Computed values

clean Ru(0001) surface, tetrakis(dimethylamido)titanium adsorbed on a full inhibitor layer of acetylacetone (enol) (bound by Hacac → C5H7O2* + ½ H2; 2.5 per nm²), less one molecule per cell,, A = 1.57 nm² per cell | optB88-vdW//r2SCAN+rVV10 (remark: not checked against measurements) | molecular adsorption energy, E(surface + molecule) − E(surface) − E(molecule): -1.07 eV
a-SiO₂ slab with 4.1 surface OH per nm², RuO4 adsorbed on a full inhibitor layer of (dimethylamino)trimethylsilane (bound by SiMe3(NMe2) + H* → SiC3H9* + C2H7N; 2.8 per nm²), less one molecule per cell,, A = 1.45 nm² per cell | HSE06-D3(BJ)//r2SCAN+rVV10 (remark: not checked against measurements; one patch of a glass that a learned potential made; the slab has a lower form) | molecular adsorption energy, E(surface + molecule) − E(surface) − E(molecule): -0.52 eV